Computed values

compound; symmetry; case; functional; result
orthorhombic TiTaSi4; F222; under biaxial strain of -1% in the (010) plane; DFT (PBEsol); "density of states within about 0.2 eV of the Fermi level 0.257 states/eV per atom; energy relative to the unstrained cell 4.843 meV/atom; mean in-plane stress, positive in tension -5.314 GPa"
V2MoReS8; -; two-dimensional (2D) nanosheet, uniaxial strain ε_yy = +4.5%, y in-plane and ⊥ shortest lattice vector; DFT (PBEsol); density of states within about 0.2 eV of the Fermi level 0.315 states/eV per atom
CoCuGeSi; Pmc21; +2.4% uniaxial strain along [010]; optB88-vdW; density of states within about 0.2 eV of the Fermi level 0.347 states/eV per atom
L12 ZrIr3; -; (001) in-plane biaxial strain of +1%, no out-of-plane cell relaxation; PW91; "density of states within about 0.2 eV of the Fermi level 0.733 states/eV per atom; mean Fermi velocity 4.889 10⁵ m/s"
tetragonal InCrCN; P4/mmm; in the InTiCN lattice; DFT (PBE); "density of states within about 0.2 eV of the Fermi level 0.490 states/eV per atom; mean Fermi velocity 3.811 10⁵ m/s; spin polarisation near the Fermi level 67.05 %; largest spin moment on one atom 2.633 μB"
tetragonal Ba2NbTiO6; P4/mmm; -; vdW-DF-C09; density of states within about 0.2 eV of the Fermi level 0.198 states/eV per atom
tetragonal In5N2Sb3; I-4m2; -; revPBE+D3(BJ); density of states within about 0.2 eV of the Fermi level 0.369 states/eV per atom
hexagonal HfRuN2; P-6m2; -; RPBE; "density of states within about 0.2 eV of the Fermi level 0.716 states/eV per atom; mean Fermi velocity 2.667 10⁵ m/s"
orthorhombic Ti2TaPd3Si3; Amm2; -; SCAN; density of states within about 0.2 eV of the Fermi level 0.447 states/eV per atom
trigonal CoPtCu; P3m1; -; LAK; "density of states within about 0.2 eV of the Fermi level 0.670 states/eV per atom; mean Fermi velocity 4.596 10⁵ m/s; spin polarisation near the Fermi level -54.89 %; largest spin moment on one atom 2.152 μB"
tetragonal Si5C3Ge2; I-4m2; uniaxially strained by +3.6% along [001], zero transverse strain; r2SCAN meta-GGA; density of states within about 0.2 eV of the Fermi level 0.221 states/eV per atom
rhombohedral PtGaAl; R-3m; -; RPBE; density of states within about 0.2 eV of the Fermi level 0.374 states/eV per atom
tetragonal Nb3V3C4; P4mm; P = 2.5 GPa; SCAN; "density of states within about 0.2 eV of the Fermi level 0.585 states/eV per atom; spin polarisation near the Fermi level -12.61 %; largest spin moment on one atom 0.848 μB"
tetragonal Zr4TaC5; I4/mmm; -; MS2; density of states within about 0.2 eV of the Fermi level 0.186 states/eV per atom
monoclinic SnPtTe4; P2/m; -1.2% [010] uniaxial strain; LAK; density of states within about 0.2 eV of the Fermi level 0.305 states/eV per atom
tetragonal CoPtSi4; P4/mmm; -; DFT (PBE); density of states within about 0.2 eV of the Fermi level 0.216 states/eV per atom